With r2SCAN with HSE06 band edges, we obtain for a manganese interstitial defect in ordered Hf₀.₅Zr₀.₅O₂ (P-1) (alloy with ordered site occupancies) (remark: a lower state may be missing; such peaks were too low in GaN) an emission peak energy for radiative electron capture in charge state +3 of 2.06 eV.

Calculations on a barium atom occupying an yttrium lattice site in YAG (YAG) with r2SCAN with HSE06 band edges + a polaron self-interaction correction (remark: such peaks were too low in GaN; this method missed its lab check on levels) yield an emission peak energy for radiative electron capture in charge state 0 of 3.67 eV.